DFT results

CsCl-type iron monoaluminide, Si incorporated on the Al sublattice, 1 out of 16 by GGA-PBEsol → DOS near E_F (about ±0.4 eV) 1.043 states/eV per atom, near-E_F spin polarization -53.70 %, total magnetic moment per cell 9.777 Bohr magnetons, maximum site-projected spin moment 0.981 Bohr magnetons